According to HSE06-D3(BJ)//r2SCAN+rVV10 with a CCSD(T) cluster correction, the etch step (*O)Si(CH3)3 + HF(g) + NH3(g) → *OH + NH3(g) + SiF(CH3)3(g) (HF breaking the last Si-O back bond, with NH3 as the proton's relay) on hydroxylated α-cristobalite SiO2(101) (4.9 OH/nm², single silanols) (1.63 nm² supercell) (remark: not checked against measurements) has a combined adsorption energy E_ads of both molecules in the pre-reaction complex (negative if favourable) of -1.51 eV.